DFT results

DFT-r2SCAN predicts that a neutral hafnium monovacancy (V_{Hf}) in Pt2HfSi [Pnma] (Hf-rich growth conditions) has an E_form of 3.29 eV. r²SCAN+rVV10 gives a neutral indium monovacancy (V_{In}) in indium monoselenide [P-3m1] (In-rich growth conditions) an E_form of 2.08 eV.